formula, space group, theory, ΔH_f [eV per atom]
CuRu2OI6, C2/m, r²SCAN+rVV10, -0.26
Fe2SnGe, No. 183, r²SCAN, 0.06
Ag3B2, No. 14, r²SCAN, 0.10
Bi3O2Se3, I4/mmm, r²SCAN+D4, -0.79
FePd6Au, C2/m, r²SCAN, -0.12
Mn4Al2B4O12Te, I-42m, r²SCAN+U, -2.51
C1b MnPtSb, -, r²SCAN, -0.61
BiCo2GaO5, No. 14, r²SCAN+U+rVV10, -1.48
Mn2VTe5, No. 61, r²SCAN+rVV10, -0.46
ScGa3O6, No. 11, r²SCAN, -2.52
LaCoInO5, Pbam, r²SCAN+U, -1.96
Mn2Ga6P, No. 123, r²SCAN, -0.04